{"formula": "SeSn4Te3", "sg": "Cmmm", "case": "selenium-site arsenic, on 1 of 4 sublattice sites", "xc": "HSE", "remark": "doubtful", "substitutional energy [eV]": 0.86}
{"formula": "Al16Ga2Ir3Rh15", "sg": "C2/m", "case": "near pair", "xc": "HSE", "remark": "doubtful: it includes the strain energy of another functional's geometry", "pair interaction energy (negative = attractive) [eV]": 0.004}